DFT results

cubic Ir (Fm-3m), O-S pair (O off-centre on a vacant Ir site and S off-centre on a vacant Ir site), 108-site supercell, 3.86 Å apart, on lattice sites 3.85 Å apart, sharing no host neighbours, O beside 3 Ir, S beside 4 Ir; DFT (r2SCAN); relaxation volume change ΔV_rel on pairing: 0.9 Å³; maximum host-atom displacement: 0.10 Å; net Bader charge of oxygen: -0.79 e; shortest O-Ir interatomic distance: 2.01 Å; displacement of O from the ideal lattice site: 1.10 Å; net Bader charge of sulfur: -0.20 e
cubic Cu (Fm-3m), Ge-O pair (Ge on Cu's site and interstitial O), 108-site supercell, 4.02 Å apart, sharing 1 host neighbour, O beside 6 Cu; DFT (r2SCAN); relaxation volume change ΔV_rel on pairing: -0.2 Å³; maximum host-atom displacement: 0.19 Å; net Bader charge of germanium: 0.00 e; shortest Ge-Cu interatomic distance: 2.46 Å; displacement of Ge from the ideal lattice site: 0.04 Å; net Bader charge of oxygen: -1.15 e
cubic Co (Fm-3m), Ti-O pair (Ti on Co's site and interstitial O), 108-site supercell, 3.08 Å apart, sharing 3 host neighbours, O beside 6 Co, antiparallel moments; DFT (r2SCAN); relaxation volume change ΔV_rel on pairing: -0.1 Å³; maximum host-atom displacement: 0.18 Å; net Bader charge of titanium: 1.31 e; shortest Ti-Co interatomic distance: 2.50 Å; displacement of Ti from the ideal lattice site: 0.06 Å; net Bader charge of oxygen: -1.16 e
Mo (Im-3m), Si-Cl pair (Si on Mo's site and Cl on Mo's site), 108-site supercell, 3.58 Å apart, on lattice sites 3.15 Å apart, sharing no host neighbours; DFT (r2SCAN); relaxation volume change ΔV_rel on pairing: 0.5 Å³; maximum host-atom displacement: 0.09 Å; net Bader charge of silicon: -0.58 e; shortest Si-Mo interatomic distance: 2.74 Å; displacement of Si from the ideal lattice site: 0.01 Å; net Bader charge of chlorine: -0.79 e
hexagonal Ru (P6_3/mmc), B-N pair (interstitial B and interstitial N), 96-site supercell, 4.30 Å apart, sharing no host neighbours, B beside 6 Ru, N beside 6 Ru; DFT (r2SCAN); relaxation volume change ΔV_rel on pairing: 0.1 Å³; maximum host-atom displacement: 0.13 Å; net Bader charge of boron: -0.04 e; shortest B-Ru interatomic distance: 2.02 Å; net Bader charge of nitrogen: -1.09 e; shortest N-Ru interatomic distance: 2.00 Å